Simulation summary

The reaction Si-CH3 + NH3 → Si-NH2 + CH4 of one molecule with one Si-CH3 bond in Si₂₂C₂₂O₃₃H₆₆ model of organosilicate glass (SiCOH) with a methyl-to-silicon ratio of 1 (one site picked for a low-lying TS, d(Si–C) = 1.84 Å, attacked Si bound to 3 O + 1 C, leaving C to 3 H + 1 Si, ∠Si–C–X = 110°, 111°, 113°) was studied in r2SCAN on r2SCAN+rVV10 geometries (remark: barely checked against measurements; the glass is a bond-switching model; probably about 0.2 eV too low, to judge by coupled cluster on molecules), where its transition-state energy (relative to the free gas and the empty glass) equals 2.17 eV and its activation barrier (from the molecule's lowest state beside the bond) equals 2.10 eV.
Within PBE0-D3(BJ)/SMD//B3LYP-D4, the aqueous cleavage of the Si-O bond of Si(CH3)2(OH)-OSiH3 (a cluster model of a low-k organosilicate) by acid hydrolysis with H3O⁺ (3 further explicit waters, etchant at 1 mol/L, associative path) (remark: this method missed its lab check; the change with temperature is unreliable; probably too high, as the hydronium must stay beside the bond) is found to have a log10 of the Eyring rate per bond in s⁻¹ (80 °C, 1 mol/L of etchant) of -4.1 and a log10 of the Eyring rate per bond in s⁻¹ (160 °C, 1 mol/L of etchant) of -2.8.
The band of the Si-O stretch of OH bonded to Si (mixed with the motion of the slab's own bonds; the lower in wavenumber of 2 such; one mode per cell) at the reacting site before the step O-H* + Si2Cl6 → O-Si(SiCl3)Cl2* + HCl (SiCl3 = trichlorosilyl) on OH-terminated amorphous SiO₂ (4.1 OH nm⁻²) (computational cell 1.5 nm² in area) was studied in DFT-PBEsol (remark: one small patch, and a learned potential made the glass), where its mean length of the stretching bonds equals 1.646 Å.
Within a collision-limit estimate on PBE0-D3(BJ), the gas-phase reaction TeH(OEt) → TeH + OEt (remark: not checked against measurements; spin-orbit coupling is treated only roughly) is found to have a log10 of an upper bound on the high-pressure rate constant in s⁻¹ (200 °C) of -2.8, a log10 of an upper bound on the high-pressure rate constant in s⁻¹ (300 °C) of 0.8 and a log10 of an upper bound on the high-pressure rate constant in s⁻¹ (400 °C) of 3.3.
N interstitial at the asymmetric Σ75 (3 4̄ 0)/(2 1̄1 10) grain boundary in fcc Cu (misorientation 52.2°) (number 1 of 90 candidate sites, most stable first, ranked by a machine-learned force field, solute areal density 1.04 nm⁻²) was studied in LAK + Landauer transport (remark: the same calculation in r2SCAN missed its lab check on pure metals' clean boundaries), where its specific resistance added to the clean boundary's equals 0.106 fΩ m², its specific resistance equals 0.308 fΩ m², its mean electron reflection probability equals 26.4 % and its Landauer conductance per area equals 0.8580 ×10¹⁵ S/m².
gaseous POBr3⁻ (doublet, anion of: tribromooxophosphorus) was studied in ωB97X-D3(BJ), where its P-O distance equals 1.466 Å, its shortest P-Br distance (center to ligand) equals 2.345 Å, its longest P-Br distance (center to ligand) equals 2.431 Å, its smallest Br-P-Br angle equals 106 degrees, its largest Br-P-Br angle equals 119 degrees and its Br-P-O angle equals 109 degrees.
Within HSE06//r2SCAN+rVV10, one Mo adatom on H/Si(100)-(2×1) with H–Si–Si–H dimers (remark: the same calculation in r2SCAN+rVV10 missed its lab check on barriers; the adatom is metastable, as it's lower once it enters or rearranges the surface; it may sink or react before it hops; it lies within the top layers, so is no ordinary adatom; assumes that the spin changes freely along the path) is found to have a hopping diffusion barrier in the easiest direction of 0.890 eV.
A surface Ga atom (bonded to 3 N, and to C of the adsorbate; 0.2 Å above the adsorbate-free surface's top heavy atom) beside reacted SiMe3Cl (split into C2H6ClSi (on Ga and N) and CH3 (on Ga)) on bare GaN(101̄0) surface (adsorbed at a surface density of 1.01 × 10¹⁴ per cm²) was studied in PBEsol ΔSCF on r2SCAN+rVV10 geometries (remark: its lab check passed, but had no case like this; other products may be lower), where its core-level Ga 2p3/2 binding-energy shift (relative to the substrate's own line) equals 0.37 eV.